Computed values

According to optB88-vdW//rev-vdW-DF2, the loss of one H atom from adsorbed CHNH to the Ru(10-11) surface, leaving HCN* and H* (remark: the same calculation in rev-vdW-DF2 missed its lab check) has a transition-state energy relative to the adsorbed reactant of 1.19 eV.
At the RPBE//rev-vdW-DF2 level, the reaction SiH3Cl* → SiH2Cl* + H* on Mo(111) (remark: it probably has a faster way to split) shows a transition-state energy relative to the adsorbed reactant of 0.03 eV and an ETS relative to the gas-phase reactant of -1.12 eV.
According to optB88-vdW//rev-vdW-DF2, the reaction RhCp(CO)2* → RhCp(CO)* + CO* on Rh(111) precovered with 12.7 H per nm² (1.57 nm² cell) (remark: the same calculation in rev-vdW-DF2 missed its lab check on clean surfaces' barriers) has a transition-state energy relative to the adsorbed reactant of 0.14 eV, an ETS relative to the gas-phase reactant of -2.45 eV and a ΔETS relative to the clean surface (gas-phase reference for both) of 0.68 eV.